Simulation summary

Task: estimate the DFT-PBE result for In₂Al₂BAs₅ (Cm).
Answer: calculated band gap 0.41 eV

Q: What does revPBE give for Ga₃PBi₂ (Imm2)?
A: The calculated band gap is 0.00 eV.

Q: What does DFT-HSE06 give for HfZrSi₂O₈ (I4̄m2)?
A: The calculated band gap is 6.49 eV.

Task: estimate the DFT-PBE result for La₂Ir₂I (P6₃/mmc).
Answer: calculated band gap 0.00 eV